DFT results

At the HSE06 level, KAuCdS$_{2}$ (space group #13) shows a unit-cell edge length a of 6.982 angstrom, a b-axis lattice constant of 5.585 angstrom, a lattice constant c of 7.158 angstrom, a density of 5.062 g/cc, an average nearest-neighbor distance of 2.553 angstrom and a β angle of the conventional unit cell of 104.1 deg. According to PBEsol, Ag$_{3}$HfF$_{7}$ (space group #8) has a unit-cell edge length a of 7.549 angstrom, a b-axis lattice constant of 7.720 angstrom, a lattice constant c of 6.225 angstrom, a density of 6.697 g/cc, an average nearest-neighbor distance of 2.113 angstrom and a β angle of the conventional unit cell of 119.8 deg. At the r²SCAN+D3(BJ) level, VSn$_{2}$TaTe$_{7}$Se (space group #6) (at 8 GPa) shows a unit-cell edge length a of 7.110 angstrom, a b-axis lattice constant of 3.613 angstrom, a lattice constant c of 11.54 angstrom, a density of 8.084 g/cc, an average nearest-neighbor distance of 2.668 angstrom and a minimum first-shell coordination distance d$_{min}$ of Ta of 2.709 angstrom. According to HSE06, Pb$_{2}$LiCuS$_{2}$F$_{2}$ (space group #115) (-3.6% (001) biaxial strain) has a unit-cell edge length a of 3.830 angstrom, a lattice constant c of 9.136 angstrom, a density of 7.273 g/cc, an average nearest-neighbor distance of 2.446 angstrom, a minimum first-shell coordination distance d$_{min}$ of F of 2.499 angstrom and a longest F–X distance (X = first-shell neighbor) of 2.708 angstrom. At the r²SCAN level, Y2Ni3ZnGe4 (space group P-4m2) (at 16 GPa) shows a unit-cell edge length a of 3.909 angstrom, a lattice constant c of 9.572 angstrom, a density of 8.056 g/cc, an average nearest-neighbor distance of 2.421 angstrom, a minimum first-shell coordination distance d$_{min}$ of Ge of 2.236 angstrom and a longest Ge–X distance (X = first-shell neighbor) of 2.386 angstrom. At the HSE06 level, ZnTe (space group #160) shows a unit-cell edge length a of 4.339 angstrom, a lattice constant c of 32.04 angstrom, a density of 5.521 g/cc and an average nearest-neighbor distance of 2.660 angstrom. In the lab, ZnTe (F-43m) shows a density of 5.636 g/cm³ (300 K). According to r²SCAN, Sc4TeS2 (space group Cmcm) (+1% biaxial strain in the (010) plane) has a unit-cell edge length a of 3.789 angstrom, a b-axis lattice constant of 12.09 angstrom, a lattice constant c of 12.61 angstrom, a density of 4.271 g/cc, an average nearest-neighbor distance of 2.574 angstrom and a minimum first-shell coordination distance d$_{min}$ of Sc of 2.495 angstrom. At the HSE06 level, CsCN (space group #59) shows a unit-cell edge length a of 4.831 angstrom, a b-axis lattice constant of 6.921 angstrom, a lattice constant c of 5.731 angstrom, a density of 2.754 g/cc and an average nearest-neighbor distance of 1.853 angstrom. In experiments on CsCN (Pm-3m), the density is 3.34 g/cm³. At the r²SCAN level, Ir7Al (space group Fm-3m) shows a unit-cell edge length a of 7.683 angstrom, a density of 20.10 g/cc and an average nearest-neighbor distance of 2.716 angstrom. At the PBE+U level, Li$_{6}$NiOF$_{6}$ (space group #139) shows a unit-cell edge length a of 2.892 angstrom and a lattice constant c of 28.74 angstrom. At the r²SCAN level, Cd$_{6}$S$_{2}$SeTe$_{3}$ (space group #156) shows a unit-cell edge length a of 4.426 angstrom, a lattice constant c of 21.76 angstrom, a density of 5.399 g/cc and an average nearest-neighbor distance of 2.652 angstrom. According to r²SCAN+rVV10, Zr$_{2}$HfS$_{2}$Se$_{4}$ (space group #156) has a unit-cell edge length a of 3.736 angstrom, a lattice constant c of 18.27 angstrom, a density of 5.570 g/cc, an average nearest-neighbor distance of 2.628 angstrom, a minimum first-shell coordination distance d$_{min}$ of Hf of 2.550 angstrom and a longest Hf–X distance (X = first-shell neighbor) of 2.676 angstrom. According to r²SCAN, Ta$_{2}$VWN$_{4}$ (space group #156) has a unit-cell edge length a of 2.862 angstrom, a lattice constant c of 11.39 angstrom, a density of 13.42 g/cc, an average nearest-neighbor distance of 2.160 angstrom, a minimum first-shell coordination distance d$_{min}$ of N of 2.093 angstrom and a longest N–X distance (X = first-shell neighbor) of 2.244 angstrom. At the r²SCAN level, Ca$_{2}$CdPSb (space group #36) (uniaxially strained by -0.5% along [100]) shows a unit-cell edge length a of 4.348 angstrom, a b-axis lattice constant of 16.33 angstrom, a lattice constant c of 7.614 angstrom, a density of 4.242 g/cc, an average nearest-neighbor distance of 2.791 angstrom and a minimum first-shell coordination distance d$_{min}$ of Ca of 2.858 angstrom. According to r²SCAN, Pt$_{3}$Ni$_{4}$ (space group #71) (without spin polarization) has a unit-cell edge length a of 2.684 angstrom, a b-axis lattice constant of 3.531 angstrom, a lattice constant c of 18.64 angstrom, a density of 15.42 g/cc and an average nearest-neighbor distance of 2.566 angstrom. According to HSE06+D3, C$_{12}$H$_{7}$NO$_{3}$ (space group #2) has a unit-cell edge length a of 6.823 angstrom, a b-axis lattice constant of 7.121 angstrom, a lattice constant c of 10.46 angstrom, a density of 1.541 g/cc, an average nearest-neighbor distance of 1.178 angstrom and a minimum first-shell coordination distance d$_{min}$ of C of 1.079 angstrom. At the rev-vdW-DF2 level, HfZrVS6 (space group P3m1) shows a unit-cell edge length a of 3.526 angstrom, a lattice constant c of 17.13 angstrom, a density of 4.619 g/cc, an average nearest-neighbor distance of 2.496 angstrom and a longest S–X distance (X = first-shell neighbor) of 2.541 angstrom. According to PBEsol, MgMnSe2 (space group P-4m2) (-1% biaxial strain in the (001) plane) has a unit-cell edge length a of 4.124 angstrom, a lattice constant c of 5.915 angstrom, a density of 3.916 g/cc, an average nearest-neighbor distance of 2.524 angstrom, a minimum first-shell coordination distance d$_{min}$ of Mn of 2.510 angstrom and a longest Mn–X distance (X = first-shell neighbor) of 2.510 angstrom. According to HSE06, MgTe (space group #216) (at 4.5 GPa) has a unit-cell edge length a of 6.250 angstrom, a density of 4.134 g/cc, an average nearest-neighbor distance of 2.706 angstrom, a minimum first-shell coordination distance d$_{min}$ of Te of 2.706 angstrom, a longest Te–X distance (X = first-shell neighbor) of 2.706 angstrom and a volumetric change of -9.384 %. Experimentally, MgTe (phase not stated) at ambient pressure has a density of 3.86 g/cm³. Experimentally, MgTe (zincblende, F-43m) at ambient pressure has a = 6.42 Å. According to r²SCAN, AgScInAl (space group #47) has a unit-cell edge length a of 4.250 angstrom, a b-axis lattice constant of 4.251 angstrom, a lattice constant c of 4.285 angstrom, a density of 6.320 g/cc, an average nearest-neighbor distance of 3.005 angstrom and a minimum first-shell coordination distance d$_{min}$ of Ag of 3.005 angstrom. At the PBEsol level, NbCo$_{3}$ (space group #139) (at 6 GPa) shows a unit-cell edge length a of 3.568 angstrom, a lattice constant c of 7.174 angstrom, a density of 9.805 g/cc, an average nearest-neighbor distance of 2.523 angstrom, a minimum first-shell coordination distance d$_{min}$ of Nb of 2.523 angstrom and a longest Nb–X distance (X = first-shell neighbor) of 2.530 angstrom. At the r²SCAN level, CrCo$_{2}$B$_{4}$ (space group #71) shows a unit-cell edge length a of 2.911 angstrom, a b-axis lattice constant of 2.954 angstrom, a lattice constant c of 12.23 angstrom, a density of 6.730 g/cc and an average nearest-neighbor distance of 1.893 angstrom. According to r²SCAN, HfWO$_{4}$ (space group #109) has a unit-cell edge length a of 6.833 angstrom and a lattice constant c of 6.091 angstrom. According to r²SCAN, Cu3CS4 (space group I-42m) (+1% uniaxial strain along [001]) has a unit-cell edge length a of 5.007 angstrom, a lattice constant c of 9.812 angstrom, a density of 4.467 g/cc, an average nearest-neighbor distance of 2.014 angstrom, a minimum first-shell coordination distance d$_{min}$ of S of 1.862 angstrom and a longest S–X distance (X = first-shell neighbor) of 1.862 angstrom.